DFT results

- ZnSe (space group F-43m), Mn on Zn's site at the coherent twin boundary on (111), a rotation twin, charge 0: r²SCAN magnetic moment of Mn (on the site nearest the fault plane) 4.50 μB, magnetic moment of Mn (far from the fault) 4.49 μB